1. beta-Ga2O3 (C2/m), (Hf_Ga + V_O) complex, 6 O around the Ga site (mean 2.00 Å) and 3 Ga around the O site (mean 1.87 Å), M = 1 μ_B for charge +2, 0 μ_B for charge +1, charge +2 in its metastable form: DD-r2SCAN (remark: one charge is never the lowest (negative U); the pair isn't bound at some charges; such values missed their lab check) emission linewidth at 0 K for electron capture by the +2 charge state 0.54 eV